Computed values

compound & theory & remark & E(Cl interstitial or interstitialcy) − E(most stable Cl state there) [eV] \\
\hline
Cl GB diffusion in bcc W (along the Σ3(112)[1-10] STGB) & r2SCAN meta-GGA & this method missed its lab check; metastable, as the host can rebuild around the defect & 1.92 \\